{"formula": "dissociation of adsorbed HCN into CH* and N* on Si-terminated TaSi2(10-12)", "xc": "RPBE//rev-vdW-DF2", "remark": "not checked against measurements; the surface itself rearranges", "reaction energy (each species adsorbed separately) [eV]": -0.91}
{"formula": "C2H6* → C2H5* + H* on Mo(111)", "xc": "RPBE//rev-vdW-DF2", "remark": "not checked against measurements", "reaction energy (each species adsorbed separately) [eV]": 0.02}
{"formula": "reaction Ru(Me-amd)* + O* → Ru* + CH3NC(CH3)(O)NCH3* on Ru(10-15)", "case": "Me-amd: N,N'-dimethylacetamidinate", "xc": "optB88-vdW//rev-vdW-DF2", "remark": "this method puts whole depositions too far uphill", "reaction energy (each species adsorbed separately) [eV]": 1.27}
{"formula": "rebonded SB steps on clean Si(001)-(2×1)", "case": "reaction H2O(g) → OH* + H* (dissociative adsorption) at two neighbouring rebonded atoms at a step's foot (bare Si and bare Si), 4.73 nm² cell", "xc": "RPBE//r2SCAN+rVV10", "remark": "not checked against measurements; a structure isn't fully relaxed; its electronic state is in doubt; the steps were kept buckled, though a level form with spins is lower in some methods", "reaction energy (from the separated reactants to the product) [eV]": -2.23}
{"formula": "Si2N2O (amorphous)", "case": "reaction Si-O + H2 → Si-H + H-O of one molecule with one Si-O bond, at one 1.6 Å bond picked as typical, with the attacked Si bonded to 3 O and 1 N, and the leaving O to 2 Si at an angle of 145° to the bond", "xc": "r2SCAN+rVV10", "remark": "this method missed its lab check on reaction energies; a learned potential made the glass; the attacked bond doesn't fully break", "reaction energy (from the free gas and the empty glass, negative if favourable) [eV]": 2.22}
{"formula": "SiH2Cl2_ad → SiH2Cl_ad + Cl_ad on the (010) facet of ScSi terminated by both Sc and Si (axis lengths c < a < b)", "xc": "RPBE//rev-vdW-DF2", "remark": "not checked against measurements; the program warned about an electronic state", "reaction energy (each species adsorbed separately) [eV]": -0.85}
{"formula": "Si32C16O48H32 model of organosilicate glass (SiCOH) in which one bridge in four is CH2", "case": "reaction Si-O + HCl → Si-Cl + H-O of one molecule with one Si-O bond, at one 1.63 Å bond picked for a low transition state, with the attacked Si bonded to 2 O and 2 C, and the leaving O to 2 Si at an angle of 134° to the bond", "xc": "PBE0-D3(BJ) on r2SCAN+rVV10 geometries", "remark": "the same calculation in r2SCAN+rVV10 missed its lab check on reaction energies; the glass is a bond-switching model; the attacked bond doesn't fully break", "reaction energy (from the free gas and the empty glass, negative if favourable) [eV]": 0.59}
{"formula": "4H-SiC(000-1) with bilayer-height steps and H termination away from the reaction site", "case": "reaction B(CH3)3(g) → B(CH3)2* + CH3* (dissociative adsorption; B(CH3)2 goes to the C atom and CH3 to the Si atom) at an atom of a step's edge and the lower terrace's nearest (bare Si and bare C), 2.62 nm² cell", "xc": "r2SCAN+rVV10", "remark": "not checked against measurements", "reaction energy (from the separated reactants to the product) [eV]": -1.91}
{"formula": "reaction Ni(CH3N(CH3)CH2CHN(CH3)CH3)* → Ni* + CH3N(CH3)CH2CHN(CH3)CH3* on Ni-terminated δ-Ni2Si(100) (axes b < a < c)", "xc": "rev-vdW-DF2", "remark": "this method puts whole depositions too far uphill", "reaction energy (each species adsorbed separately) [eV]": 0.11}
{"formula": "methylated amorphous SiO2 (a model of SiOCH), with 2.8 Si-CH3 and 1.4 OH per nm²", "case": "reaction CF3COOH → C2HO2F3(CH3)* (in which the surface's Si-C bond parts, with what it took from the surface in brackets), 1.45 nm² cell", "xc": "rev-vdW-DF2//r2SCAN+rVV10", "remark": "not checked against measurements; one patch of a glass that a learned potential made; the slab may have a lower form", "reaction energy (from the separated reactants to the adsorbed products) [eV]": -1.47}
{"formula": "Si0.5Ge0.5(100)-(2×1) with its dimer atoms each bearing one F", "case": "etch step (*Ge)2SiF2 + F(g) → (*Ge)SiF3 + *Ge• (F• breaking the Si-Ge back bond, from the Si side; once the site has reacted with 1 F2), at a site where one Si atom starts bonded to F at 1.58, F at 1.59, Ge at 2.37, Ge at 2.37 Å, 1.22 nm² cell", "xc": "RPBE//r2SCAN+rVV10", "remark": "not checked against measurements; a structure isn't fully relaxed; its electronic state is in doubt; one random arrangement of the alloy", "reaction energy (from the separated reactants to the product) [eV]": -4.01}
{"formula": "the reaction HN(CH3)2* → N(CH3)2* + H* on Si-terminated tetragonal WSi2(112)", "xc": "r2SCAN+rVV10//rev-vdW-DF2", "remark": "not checked against measurements", "reaction energy (each species adsorbed separately) [eV]": -0.47}
{"formula": "reaction SiClF3(a) → SiF3(a) + Cl(a) on PtSi(011), Si termination, b < a < c axis convention", "xc": "rev-vdW-DF2", "remark": "not checked against measurements", "reaction energy (each species adsorbed separately) [eV]": -1.30}
{"formula": "dissociation of adsorbed SiBrCl3 into SiCl3* and Br* on Si-terminated Mo5Si3(110)", "xc": "optB88-vdW//rev-vdW-DF2", "remark": "not checked against measurements", "reaction energy (each species adsorbed separately) [eV]": -1.73}
{"formula": "Rh(111) with 1.0 Br/nm² on the terrace", "case": "etch step *Rh + *Br → RhBr(g) (the Rh is an adatom, and takes Br from the terrace), 0.99 nm² cell", "xc": "r2SCAN+rVV10", "remark": "not checked against measurements; r2SCAN+rVV10's magnetism here may be an artefact", "reaction energy (to the adsorbed products, before desorption) [eV]": 0.00}
{"formula": "ZrO2 (amorphous)", "case": "reaction Zr-O + NH3 → Zr-NH2 + H-O of one molecule with one Zr-O bond, at one 2.04 Å bond picked as typical, with the attacked Zr bonded to 6 O, and the leaving O to 3 Zr at angles of 106° and 142° to the bond", "xc": "rev-vdW-DF2 on r2SCAN+rVV10 geometries", "remark": "the same calculation in r2SCAN+rVV10 missed its lab check on reaction energies; a learned potential made the glass; other bonds change too; the search is unsure in glasses with a metal; the molecule splits at another bond first; the attacked bond doesn't fully break", "reaction energy (from the free gas and the empty glass, negative if favourable) [eV]": 1.93}